First-principles data

Formula  Case  Method  Remark  Result
(101) surface of α-cristobalite SiO2 with 4.9 Q³ silanols/nm²  band of the O-H stretch of weakly hydrogen-bonded OH bonded to Si (the higher in wavenumber of 2 such; 2 modes per cell) at the reacting site after the step O-H* + HfBr4 → O-HfBr3* + HBr, 1.6 nm² surface cell  rev-vdW-DF2  such values missed their lab check in r2SCAN+rVV10; the product may have lower forms  intensity-weighted harmonic frequency ΣI_iω_i/ΣI_i 3632 1/cm
Si(001)-(2×1) slab with the remaining surface sites passivated by hydrogen  band of the twist of SiH2 bonded to Cl and Si (one mode per cell) at the reacting site after the step SiH2Cl2(g) → SiH2Cl* + Cl* (at the two atoms of one dimer (bare Si and bare Si)), 2.4 nm² surface cell  rev-vdW-DF2  the product may have lower forms  vibrational frequency in the harmonic approximation 662 1/cm
β-Si3N4(0001) with 6.0 NH2/nm² and 6.0 NH/nm²  band of the antisymmetric N-H stretch of weakly hydrogen-bonded NH2 bonded to Si (5 modes per cell) at the reacting site after the step N-H* + MoCl5 → N-MoCl4* + HCl, 1.5 nm² surface cell  GGA-PBEsol  such values missed their lab check in r2SCAN+rVV10; the product may have lower forms  intensity-weighted harmonic frequency ΣI_iω_i/ΣI_i 3489 1/cm